Calculated properties

Compound  Case  Theory  Remark  Result
bare (100) face of TiN  reaction [C4H11Si]* + Ru(tmm)(CO)3 → [C4H11Si]Ru(tmm)(CO)2* + CO (Ru(tmm)(CO)3 = tricarbonyl(trimethylenemethane)ruthenium) at a full inhibitor layer of butylsilane (bound by SiH3(nBu) → SiC4H11* + ½ H2; 5.6 per nm²), 1.78 nm² cell, gas at 10 Pa  transition-state theory on r²SCAN+rVV10  not checked against measurements; from a constrained structure, not a true saddle; its electronic state is in doubt; other bonds change too; the final products' energy is unknown; with estimated vibrations  log10 of net reaction events per site per second at 150 °C, disregarding competing reactions -78.9; log10 of net reaction events per site per second at 250 °C, disregarding competing reactions -64.3; log10 of net reaction events per site per second at 350 °C, disregarding competing reactions -54.3
amorphous HfO2 with 6.7 F per nm²  tricarbonyl(trimethylenemethane)ruthenium adsorbed on a full inhibitor layer of butanethiol (bound by BuSH + F* → C4H9S* + HF; 4.2 per nm²), less one molecule per cell,, 1.19 nm² cell, gas at 10 Pa  transition-state theory on r²SCAN+rVV10  not checked against measurements; one patch of a glass that a learned potential made; the slab has a lower form; with estimated vibrations  log10(equilibrium coverage) of the molecularly adsorbed species at 250 °C, as a fraction of sites and with reactions neglected -7.0
bare Cu(111)  bis(ethylcyclopentadienyl)ruthenium adsorbed on a full inhibitor layer of p-toluidine (bound by toluidine → C7H8N* + ½ H2; 4.0 per nm²), less one molecule per cell,, 1.48 nm² cell, gas at 10 Pa  transition-state theory on optB88-vdW//r²SCAN+rVV10  not checked against measurements; with estimated vibrations  log10(equilibrium coverage) of the molecularly adsorbed species at 250 °C, as a fraction of sites and with reactions neglected -5.4
clean Ru(0001) surface  reaction [C5H14NSi]* + CoCp2 → C5H5* + [C5H14NSi]Co(C5H5)* (CoCp2 = bis(cyclopentadienyl)cobalt) at a full inhibitor layer of (dimethylamino)trimethylsilane (bound by SiMe3(NMe2) → SiC5H14N* + ½ H2; 1.9 per nm²), 1.57 nm² cell, gas at 10 Pa  transition-state theory on r²SCAN+rVV10  not checked against measurements; from a constrained structure, not a true saddle; its electronic state is in doubt; with estimated vibrations  log10 of the pre-exponential factor for the reaction from the adsorbed state in s⁻¹ at 250 °C 11.7; decadic logarithm of the rate coefficient in s⁻¹ for reaction out of the adsorbed state at 250 °C -23.3
a-SiO2 (4.1 OH/nm²)  reaction O-[C3H9Si]* + Cu(hfac)2 → O-Cu(hfac)* + [C3H9Si]hfac (Cu(hfac)2 = bis(hexafluoroacetylacetonato)copper) at a full inhibitor layer of (dimethylamino)trimethylsilane (bound by SiMe3(NMe2) + H* → SiC3H9* + C2H7N; 2.8 per nm²), 1.45 nm² cell, gas at 10 Pa  transition-state theory on rev-vdW-DF2//r²SCAN+rVV10  not checked against measurements; crowded by its periodic images; one patch of a glass that a learned potential made; the slab has a lower form; with estimated vibrations  log10 of net reaction events per site per second at 150 °C, disregarding competing reactions -26.7; log10 of net reaction events per site per second at 250 °C, disregarding competing reactions -22.2; log10 of net reaction events per site per second at 350 °C, disregarding competing reactions -19.1
clean W(110) surface  reaction Mo(PhEt)2 → C16H19Mo* + H* (by C-H scission; Mo(PhEt)2 = bis(ethylbenzene)molybdenum) at a full inhibitor layer of aniline (bound by aniline → C6H6N* + ½ H2; 2.7 per nm²), 1.48 nm² cell  rev-vdW-DF2//r²SCAN+rVV10  not checked against measurements  surface reaction barrier starting from the adsorbed state 1.27 eV
bare TiC(100)  reaction Hf(NMe2)4 → C8H23HfN4* + H* (by C-H scission; Hf(NMe2)4 = tetrakis(dimethylamido)hafnium) at a full inhibitor layer of butanethiol (bound by BuSH → C4H9S* + H*; 2.5 per nm²), 1.21 nm² cell  r²SCAN+rVV10  not checked against measurements; an unconfirmed saddle  energy of the transition state with respect to the separated reactants 0.18 eV; surface reaction barrier starting from the adsorbed state 1.09 eV; transition-state destabilization by the inhibitor (positive if raised), inhibited minus uninhibited surface at their respective best sites 1.66 eV
amorphous MoO3 with 4.1 OH per nm² (a model of molybdenum's native oxide)  reaction Ru(EtCp)2 → C14H17Ru* + H* (by C-H scission; Ru(EtCp)2 = bis(ethylcyclopentadienyl)ruthenium) at a full inhibitor layer of aniline (bound by aniline + OH* → C6H6N* + H2O; 2.7 per nm²), less one molecule per cell,, 1.46 nm² cell  optB88-vdW//r²SCAN+rVV10  not checked against measurements; a structure isn't fully relaxed; its electronic state is in doubt; one patch of a glass that a learned potential made  final-state energy with products adsorbed, relative to reactants at infinite separation -0.43 eV